Q: What does r2SCAN+rVV10 give for SnIr2Te2S (No. 6)?
A: The net magnetization is 0.00 μ_B/atom.

Q: What does DFT-r2SCAN give for Ni13Pd3B (No. 166)?
A: The net magnetization is 0.52 μ_B/atom.